Computed values

clean Mo(100) + 1.3 S/nm², recoil ejection of Mo from the surface, kick along the outward normal to Mo, 9 Mo-Mo and 1 Mo-S bonds to the surface, 1.42 Å below the highest atom, 0.79 nm² cell at 0 K, one trajectory at 7.485 eV recoil; r²SCAN molecular dynamics; kinetic energy of the Mo along the normal (at 160.99 fs): 0.67 eV; kinetic energy of the Mo along the normal (at 207.7 fs): 0.42 eV